the aqueous cleavage of the Si-N bond of SiF3-N(SiH3)2 (a cluster model of silicon nitride) by H3PO4 (3 further explicit waters, etchant at 1 mol/L, associative path) was studied in ωB97M-V/SMD//B3LYP-D4 (remark: this method missed its lab check; the change with temperature is unreliable; ωB97M-V's Si-N barriers are far below those from measured etch rates), where its Gibbs free energy barrier at 80 °C (largest rise from the reactants or any preceding minimum) equals 56.3 kJ/mol, its decadic logarithm of the Eyring–Polanyi rate per bond in s⁻¹ at 80 °C with etchant at 1 mol dm⁻³ equals 4.5, its Gibbs free energy barrier at 160 °C (largest rise from the reactants or any preceding minimum) equals 74.2 kJ/mol and its decadic logarithm of the Eyring–Polanyi rate per bond in s⁻¹ at 160 °C with etchant at 1 mol dm⁻³ equals 4.0.
Within rev-vdW-DF2//r2SCAN+rVV10, Mo(NtBu)2(NMe2)2 adsorbed on amorphous SiO2 with 4.1 OH per nm² (coverage 0.34 per nm², intact) (remark: the same calculation in r2SCAN+rVV10 missed its lab check; one small patch, and a learned potential made the glass; the surface is metastable, as it has a lower form; at best metastable, as a reacted form is lower in r2SCAN+rVV10) is found to have an E_ads (negative for stable adsorption) of -1.21 eV.
Within LAK ΔSCF on r2SCAN geometries, an In atom (neighbours O at 2.05, 2.09, 2.10 and 2.16 Å; nearest metal Ga at 3.17 Å; 2.1 Å from the defect) at an O vacancy (charge +2; the missing O was bonded to 2 In, 1 Ga and 1 Zn; nearest metals In at 2.1 Å, Ga at 2.2 Å, Zn at 2.5 Å, Zn at 3.6 Å and In at 3.6 Å) in amorphous oxide with a metal composition of In:Ga:Zn = 1:3:2 (remark: not checked against measurements; a learned potential made the glass; without the cell's charged background, about 0.2 eV higher per unit of positive charge) is found to have an In 3d core-level binding energy shift relative to the In average in the defect-free film of 0.33 eV.
the gas-phase dissociative ionization e⁻ + SiClBr2I → SiClBrI⁺ + Br + 2 e⁻ was studied in PBE0-D3(BJ)//ωB97X-D3(BJ) (remark: not checked against measurements), where its thermochemical threshold at 0 K equals 11.28 eV.
An O atom (neighbours Zn at 1.87 Å (which has 4 O), Zn at 1.96 Å (4 O), In at 2.03 Å (5 O)) in amorphous oxide of In and Zn in the atomic ratio 1:3 (defect-free, quenched sample 3, 1 eV broadening, energy scale calibrated to ZnO's measured peak) was studied in LAK with a full core hole on r2SCAN geometries (remark: such values missed their lab check; a learned potential made the glass), where its onset energy of the oxygen K-edge NEXAFS spectrum at the 0.25 Mb level equals 530.94 eV, its O K-edge absorption centroid position in the 528–548 eV window equals 538.60 eV, its oxygen K-edge absorption peak energy (1st of 3 peaks) equals 533.1 eV, its energy of the 2nd of 3 peaks in the O K-edge XANES equals 536.9 eV and its E_peak (O K-edge absorption, peak 3 of 3) equals 545.7 eV.
the aqueous oxidation of the Ge-Si bond of Ge(GeH3)(SiH3)(OH)-SiH3 (a cluster model of SiGe) by H2O2 (3 further explicit waters, etchant at 1 mol/L, multistep oxidation) was studied in ωB97M-V/SMD//B3LYP-D4 (remark: this method missed its lab check), where its Gibbs free energy of the reactant complex relative to the separated reactants at 25 °C equals 20.0 kJ/mol, its G(TS1) − ΣG(isolated reactants) at 25 °C (Si–O bond formation and 2 H transfers) equals 85.0 kJ/mol, its Gibbs free energy change from the isolated reactants to the first intermediate, in which the bond remains intact, at 25 °C equals 45.9 kJ/mol, its Gibbs free energy of the second intermediate (bond cleaved, nothing in its place) relative to the separated reactants at 25 °C equals 43.9 kJ/mol, its Gibbs energy of the third transition state relative to the separated reactants (Ge-O forms and O-O breaks, 25 °C) equals 73.9 kJ/mol and its relative free energy of the product complex (PC) at 25 °C, with the sum of the isolated reactants set to zero equals -427.3 kJ/mol.
Within HSE06 ΔSCF on r2SCAN+rVV10 geometries, a C atom (in C10H24MoN3; bonded to 3 H and N; one of 2 alike) of the adsorbed product of the step Si-H* + Mo(NtBu)2(NMe2)2 → Si-Mo(NtBu)2(NMe2)* + HNMe2 on Si(100)-(2×1), with one H on each dimer atom (coverage 0.85 per nm²) (remark: not checked against measurements; the product may have lower forms) is found to have a core-level C 1s binding-energy shift (relative to C bonded to 3 H and N in gaseous Mo(NtBu)2(NMe2)2) of -0.14 eV.
the aqueous equilibrium [Co(H2O)6]²⁺ + C4H5NO4²⁻ ⇌ [Co(C4H5NO4)(H2O)3] + 3 H2O (ligand, in any protonation state: iminodiacetate) was studied in ωB97M-V/SMD//B3LYP-D4 with 12 explicit outer waters (remark: this method missed its lab check; the method's mean absolute error on like measurements is 1.8 log units; a structure keeps a stray imaginary mode), where its log10 of the complex formation constant at 25 °C equals 13.3 and its ΔG° of reaction at 25 °C equals -75.9 kJ/mol.